Simulation summary

At the PET-OMat-S (machine-learned potential) level, monoclinic Ba6RuPtPd8Au8 [No. 3] shows a bulk elastic modulus of 80 GPa.

At the PBEsol level, triclinic Mg2Zn3S2O3 [No. 1] shows a bulk elastic modulus of 101 GPa.

At the PBEsol level, tetragonal strontium zinc bismuth antimonide SrZnBiSb [No. 139] shows a bulk elastic modulus of 40 GPa.

At the PET-OMat-S (machine-learned potential) level, tetragonal Hf5Fe4Cu intermetallic [No. 123] shows a bulk elastic modulus of 152 GPa.